Crystal	Space group	Case	Functional	Remark	Result
Rh/Rh(111), single adatom at a B-type step	-	-	r2SCAN+rVV10	the slab's magnetism may be an artefact	E_step − E_terrace (adatom at the lower step edge) -0.982 eV
Si(NH₂)₂(OH)–N(SiH₃)₂ molecule in water	-	initial state, bond at the dash not yet attacked	ωB97M-V/SMD//B3LYP-D4	-	WBI(Si–N_leaving) 0.70; intrinsic atomic orbital partial charge on the central silicon atom 1.79 e; IAO charge on the leaving N -1.34 e; energy of the highest occupied molecular orbital -9.498 eV; LUMO level (possibly a diffuse orbital) 0.801 eV
Co(PF₃)₂ adsorbed on CoAl(110) exposing both Al and Co atoms	-	-	rev-vdW-DF2	-	shortest adsorbate-surface Co-Co bond length 2.32 Å; smallest bond length between Co of the adsorbate and Al of the surface 2.56 Å; internal Co-P bond length of the adsorbate 2.06 Å; d_max(F-P) within the adsorbate 1.59 Å
Si2Cl6 adsorbed on hydroxylated hexagonal La2O3(0001), with 10.0 OH per nm²	-	coverage 0.83 per nm², intact	r2SCAN+rVV10	one of several forms of this termination; the surface is metastable, as it has a lower form; at best metastable, as a reacted form is lower in r2SCAN+rVV10; a bond of the surface opens	shortest Cl_ads–La_surf bond distance 3.08 Å; shortest Si_ads–O_surf bond distance 1.60 Å; closest H···Cl hydrogen-bonding contact, surface O-H as donor 2.22 Å; largest change in Si-Cl bond length on adsorption 0.338 Å; largest Si-Si bond length change, adsorbed minus free molecule 0.043 Å
two-atom system of uncharged C and Co in free space	-	lowest electronic state found, unrestricted calculation	scalar-relativistic r2SCAN	-	mean-square total spin ⟨S²⟩ at a distance of 0.8 Å 0.75; mean-square total spin ⟨S²⟩ at a distance of 0.9 Å 0.75; mean-square total spin ⟨S²⟩ at a distance of 1 Å 0.75; mean-square total spin ⟨S²⟩ at a distance of 1.1 Å 0.75; mean-square total spin ⟨S²⟩ at a distance of 1.2 Å 0.75; mean-square total spin ⟨S²⟩ at a distance of 1.3 Å 0.75
Ru(0001) surface with a monolayer of hydrogen adsorbed at fcc hollow sites	-	C atom (in C4HF6; bonded to H and 2 C, and to Ru of the surface) of reacted hexafluorobutadiene (turned into C4HF6 (with H from the slab, on Ru)), adsorbate coverage of 0.99 per nm²	r2SCAN ΔSCF on r2SCAN+rVV10 geometries	not checked against measurements; other products may be lower	core-level C 1s binding-energy shift (relative to C bonded to 2 C and F in gaseous C4F6, after adding the adsorbate-free surface's work function) -5.04 eV; initial-state part of the C 1s shift (relative to C bonded to 2 C and F in gaseous C4F6, after adding the adsorbate-free surface's work function) -1.91 eV; final-state (screening) part of the C 1s shift (relative to C bonded to 2 C and F in gaseous C4F6, after adding the adsorbate-free surface's work function) -3.13 eV
TiN	Fm-3m, cubic	brittle cleavage parallel to the (111) crystallographic plane, split across an interplanar gap of 1.22 Å, exposing nitrogen on one face and titanium on the opposite face	r2SCAN	r2SCAN probably overstates the clean faces' magnetism	unrelaxed E_sep (opening δ = 1.05 Å) 5.639 J m-2; unrelaxed E_sep (opening δ = 1.4 Å) 7.394 J m-2; unrelaxed E_sep (opening δ = 1.9 Å) 8.795 J m-2; unrelaxed E_sep (opening δ = 2.6 Å) 9.703 J m-2; unrelaxed E_sep (opening δ = 3.6 Å) 10.150 J m-2; unrelaxed W_sep at large separation 10.546 J m-2
reaction Ti(CH3)2Cp2(g) + 7/2 [AlCl3]2(g) + 17/2 H2(g) → Al3Ti(s) + 2 AlCp(g) + 2 Al(CH3)Cl2(g) + 17 HCl(g)	-	-	rev-vdW-DF2	this method missed its lab check, putting depositions too far uphill	ΔE_rxn (electronic) 22.75 eV; Gibbs reaction energy at 200 °C, all gases at 1 bar each 16.41 eV; Gibbs reaction energy at 300 °C, all gases at 1 bar each 15.14 eV; Gibbs reaction energy at 400 °C, all gases at 1 bar each 13.89 eV
an isolated pair of neutral H and Os atoms	-	lowest electronic state found, classical scattering by the repulsive part of the potential, Os striking H at rest, by laboratory energy	scalar-relativistic r2SCAN	not checked against measurements	nuclear stopping cross section at 18972 eV 235 eV Å²; nuclear stopping cross section at 56916 eV 352 eV Å²; nuclear stopping cross section at 189720 eV 456 eV Å²; nuclear stopping cross section at 569161 eV 506 eV Å²
underdense amorphous InGaZnO₄ of density 4.75 g/cm³	-	O atom (neighbours Ga at 1.85 Å (which has 4 O), Ga at 1.89 Å (3 O), In at 2.21 Å (5 O), In at 2.58 Å (5 O); 3.02 Å from the defect) at interstitial H (charge -1; as H on metal; nearest metals Ga at 1.5 Å, Ga at 3.2 Å and In at 4.0 Å)	LAK on r2SCAN geometries	such values missed their lab check; a learned potential made the glass; usually not the lowest form at this charge; the sign means little, as η is near 1	¹⁷O C_Q -3.00 MHz; ηQ 0.93
amorphous SiO₂ surface with 4.1 OH groups per nm²	-	band of the antisymmetric C-H stretch of CH3 bonded to Si (4 modes per cell) at the reacting site after the step O-H* + O-SiMe2(NMe2)* → (O)2SiMe2* + HNMe2 (earlier: SiMe2(NMe2)2 binds at O-H and loses NMe2 as HNMe2), simulation cell of 1.5 nm²	PBEsol	not checked against measurements; one small patch, and a learned potential made the glass; the product may have lower forms; rough, from few k-points	in-plane IR intensity per cell (x + y) 3.9 km/mol
ZrO₂ with the monoclinic P21/c structure, Ca acceptors on 6.25% of the cation sublattice, O-site vacancies (3.12%) providing charge compensation	-	-2% biaxial strain relative to the polar phase's (001) plane, lowest-energy orientation for this phase, one Zr₃₀Ca₂O₆₂ SQS cell	r2SCAN+rVV10	not checked against measurements; the monoclinic phase is strongly distorted	mean static k value at fixed strain 19.0; static ε^S33 in the film frame, long axis along the normal and twofold axis in the plane 16.5; average ion-clamped dielectric constant ε∞ 4.75; lowest principal low-frequency permittivity at constant strain, electronic plus ionic 16.4; middle eigenvalue of the static dielectric tensor at fixed strain 19.5; largest principal static dielectric constant at fixed strain 21.1